Relaxed structures from a DFT study of an ordered monolayer of the sulfonic acid C10H5F17O3S (R-SO3H → RSO3* + H*, R = 1H,1H,2H,2H-perfluorodecyl, H* on a surface anion) on bare hexagonal La2O3(0001)

They can include metastable forms, forms that only their symmetry keeps from distorting, and reference structures, such as a clean host or a free molecule. Many lattices were held, and may come from another functional. Learned potentials proposed many of the starting structures, and made any amorphous part.

A slab (10 C, 17 F, 5 H, 12 La, 21 O and 1 S atoms), relaxed in rev-vdW-DF2 with the first 15 atoms held:
66
Lattice="-5.893 -3.4023 0 0 -6.8046 0 0 0 48" pbc="T T F"
O -1.966 -5.671 1
O -3.93 -2.269 1
O -0.001 -2.269 1
La -3.93 -4.537 1.603
La -0.001 -4.537 1.603
La -1.965 -1.135 1.603
O -3.931 -6.804 3.106
O -0.002 -6.804 3.106
O -1.966 -3.402 3.106
La -1.969 -5.674 4.585
La -3.933 -2.271 4.585
La -0.005 -2.271 4.585
O -3.933 -4.539 5.241
O -0.004 -4.539 5.241
O -1.968 -1.137 5.241
O -5.852 -5.651 7.048
O -2.01 -5.643 7.049
O -3.936 -2.325 7.052
La -1.968 -7.94 7.692
La -3.934 -4.543 7.719
La -0.003 -4.537 7.724
O -3.915 -7.211 9.279
O -0.36 -6.611 9.292
O -1.623 -3.183 9.297
O -3.935 -4.544 10.235
La -3.823 -2.257 10.742
La -2.006 -5.764 10.758
La -0.07 -2.178 10.766
O -1.973 -7.93 11.528
O -5.885 -7.93 11.647
H -5.869 -7.953 12.624
O -2.584 -4.062 12.891
O -4.981 -3.558 12.911
O -4.224 -5.89 12.967
S -3.925 -4.495 13.346
F -5.217 -8.267 14.952
C -3.874 -4.464 15.133
H -2.935 -2.486 15.069
H -3.065 -5.16 15.401
H -4.826 -4.888 15.478
C -3.597 -3.078 15.723
C -4.84 -9.046 16.022
F -0.033 -6.438 16.346
F -0.336 -3.043 16.645
H -3.063 -3.224 16.673
F -3.54 -7.271 16.901
C -4.59 -8.09 17.235
C -5.791 -7.198 17.703
F -0.915 -4.616 18.096
F -4.214 -8.865 18.302
F -4.526 -5.309 18.415
F -1.312 -1.28 18.449
C -5.439 -6.213 18.885
C -0.774 -2.017 19.464
F -4.88 -6.924 19.904
F -1.706 -2.909 19.911
F -2.044 -6.184 20.112
F -5.299 -3.626 20.285
C -0.422 -1.055 20.66
C -1.62 -6.972 21.144
F -2.644 -7.782 21.539
F -0.003 -1.815 21.715
F -0.331 -5.127 22.001
C -1.299 -6.009 22.336
F -2.426 -5.319 22.629
F -0.912 -6.695 23.431

A slab (10 C, 17 F, 5 H, 12 La, 21 O and 1 S atoms), relaxed in rev-vdW-DF2 with the first 15 atoms held:
66
Lattice="-5.893 -3.4023 0 0 -6.8046 0 0 0 48" pbc="T T F"
O -1.966 -5.671 1
O -3.93 -2.269 1
O -0.001 -2.269 1
La -3.93 -4.537 1.603
La -0.001 -4.537 1.603
La -1.965 -1.135 1.603
O -3.931 -6.804 3.106
O -0.002 -6.804 3.106
O -1.966 -3.402 3.106
La -1.969 -5.674 4.585
La -3.933 -2.271 4.585
La -0.005 -2.271 4.585
O -3.933 -4.539 5.241
O -0.004 -4.539 5.241
O -1.968 -1.137 5.241
O -1.975 -5.726 7.05
O -3.887 -2.248 7.049
O -0.048 -2.243 7.048
La -3.936 -4.538 7.724
La -0.006 -4.539 7.691
La -1.968 -1.137 7.721
O -5.559 -9.992 9.283
O -4.295 -6.618 9.293
O -1.96 -3.807 9.287
O -1.969 -1.138 10.239
La -1.868 -5.66 10.75
La -4.001 -8.988 10.752
La -0.052 -2.372 10.76
O -0.011 -4.542 11.528
O -3.939 -4.534 11.642
H -3.928 -4.547 12.62
O -3.013 -6.963 12.911
O -2.296 -2.505 12.934
O -0.624 -0.708 12.931
S -1.981 -7.927 13.348
F -3.204 -4.883 14.937
C -1.979 -7.933 15.135
H -0.977 -5.988 15.145
H -2.949 -8.342 15.445
H -1.193 -1.848 15.411
C -1.686 -6.567 15.76
C -2.913 -5.692 16.011
F -4.039 -6.452 16.271
F -4.352 -3.138 16.636
H -1.202 -6.744 16.731
F -1.626 -3.944 16.964
C -2.693 -4.762 17.249
C -3.9 -3.871 17.701
F -4.907 -4.695 18.11
F -2.359 -5.557 18.315
F -2.689 -1.927 18.346
F -5.35 -8.171 18.49
C -3.545 -2.862 18.862
C -4.776 -8.913 19.483
F -5.682 -9.829 19.934
F -2.916 -3.537 19.865
F -0.069 -2.822 20.143
F -3.368 -7.168 20.347
C -4.416 -7.971 20.693
C -5.596 -7.053 21.164
F -0.765 -4.438 21.505
F -4.042 -8.754 21.747
F -4.246 -5.304 22.121
C -5.279 -6.133 22.39
F -0.484 -1.982 22.645
F -4.986 -6.862 23.487

A slab (10 C, 17 F, 5 H, 12 La, 21 O and 1 S atoms), relaxed in rev-vdW-DF2 with the first 15 atoms held:
66
Lattice="-5.893 -3.4023 0 0 -6.8046 0 0 0 48" pbc="T T F"
O -1.966 -5.671 1
O -3.93 -2.269 1
O -0.001 -2.269 1
La -3.93 -4.537 1.603
La -0.001 -4.537 1.603
La -1.965 -1.135 1.603
O -3.931 -6.804 3.106
O -0.002 -6.804 3.106
O -1.966 -3.402 3.106
La -1.969 -5.674 4.585
La -3.933 -2.271 4.585
La -0.005 -2.271 4.585
O -3.933 -4.539 5.241
O -0.004 -4.539 5.241
O -1.968 -1.137 5.241
O -3.888 -2.244 7.048
O -0.044 -2.243 7.05
O -1.977 -5.729 7.052
La -3.934 -4.532 7.725
La -0.01 -4.538 7.691
La -1.965 -1.143 7.72
O -5.565 -9.974 9.281
O -4.288 -6.612 9.317
O -1.97 -3.806 9.268
O -1.955 -1.153 10.24
La -1.88 -5.665 10.724
La -4.008 -8.971 10.755
La -0.048 -2.371 10.783
O -0.035 -4.546 11.526
O -3.948 -4.512 11.642
H -3.945 -4.489 12.619
O -3.033 -6.973 12.814
O -2.367 -2.513 13.02
O -0.656 -0.752 13.017
S -2.041 -7.923 13.378
H -2.483 -5.647 14.759
C -2.21 -7.78 15.155
H -3.165 -8.281 15.375
C -2.224 -6.308 15.601
H -1.393 -1.555 15.608
H -1.245 -5.995 15.992
F -3.803 -3.875 16.107
F -4.515 -6.509 16.214
C -3.271 -6.116 16.679
C -3.405 -4.643 17.176
F -2.161 -4.222 17.566
F -5.052 -8.993 17.815
F -2.975 -6.912 17.767
F -5.653 -4.83 17.94
C -4.416 -4.416 18.357
C -4.546 -2.929 18.85
F -3.305 -2.465 19.173
F -4.02 -5.182 19.411
F -0.168 -3.886 19.57
F -0.828 -6.617 19.781
C -5.481 -9.549 20.102
C -5.626 -8.067 20.604
F -4.4 -7.626 21.011
F -4.971 -3.48 21.133
F -1.989 -4.856 21.392
F -1.283 -2.179 21.37
C -0.739 -4.483 21.795
C -0.857 -3.02 22.339
F -5.57 -5.98 22.82
F -0.355 -5.274 22.838
F -1.764 -3.014 23.342
